Calculated properties

compound; space group; case; method; minimum O-Al distance [Å]; off-center displacement of O [Å]
cubic AlNi; Pm-3m; Cl-O pair (Cl on Ni's site and O off-centre on a vacant Ni site), CsCl structure, 108-atom host supercell, relaxed distance 2.65 Å, ideal site distance 2.86 Å, 2 common host neighbors, O with 4 Al and 1 Ni neighbors; r2SCAN; 1.97; 1.22